Computed values

| Compound | Case | Functional | Remark | Zn 2p binding energy relative to the average for zinc in the defect-free film [eV] |
|---|---|---|---|---|
| In-Ga-Zn oxide (amorphous, 1:4:1 metal atomic ratio) | Zn atom (with a share of the trapped electrons; neighbours O at 1.98 and 2.07 Å; nearest metal Ga at 2.47 Å; 1.25 Å from the defect) at an O vacancy (charge 0; the missing O was bonded to 2 Ga and 1 Zn; nearest metals Zn at 1.3 Å, Ga at 1.5 Å, Ga at 2.9 Å, Ga at 3.2 Å and Ga at 3.3 Å) | LAK ΔSCF on r²SCAN geometries | not checked against measurements; a learned potential made the glass | 0.48 |
| non-crystalline Ga-Zn oxide of metal composition Ga:Zn = 1:2 | Zn atom (neighbours O at 1.96, 2.01 and 2.05 Å; H at 1.70 Å; nearest metal Zn at 2.90 Å; 1.7 Å from the defect) at an O vacancy holding two H (charge 0; as two H on metals; the missing O was bonded to 4 Zn; nearest metals Zn at 1.6 Å, Zn at 1.8 Å, Zn at 2.3 Å, Zn at 2.6 Å and Zn at 3.4 Å) | r²SCAN ΔSCF | not checked against measurements; a learned potential made the glass | 0.38 |